Calculated properties

| Compound | Space group | Case | experimental value | Method | Result |
|---|---|---|---|---|---|
| FeSi | F-43m, #216 | - | FeSi (P213): density 6.16 g/cm³ (X-ray) | DFT (PBEsol) | density 4.194 g/cm³; mean distance to the nearest neighbour 2.210 Å; lattice constant a 5.103 Å; shortest distance from Fe to another atom 2.210 Å |
| Co2MoP2Re | Pmn21, #31 | - | - | rSCAN | density of states within about 0.4 eV of the Fermi level 0.698 states/eV per atom |
| B3Cr5 | I4/mcm, #140 | ε_[001] = -3.6%, uniaxial | - | DFT (PBE) | density of states within about 0.4 eV of the Fermi level 0.763 states/eV per atom; energy relative to the unstrained cell 17.24 meV/atom; uniaxial stress, positive in tension -17.11 GPa |
| BaCd3S4 | Pm-3m, #221 | - | - | MACE-MPA-0 (machine-learned potential) | lowest optical phonon at the zone centre (negative if imaginary) -73.44 cm⁻¹ |